Calculated properties

BeSi2S (R3m), (10-17) surface | DFT (r2SCAN) (remark: may be polar) | γ_surf 1.1 J m-2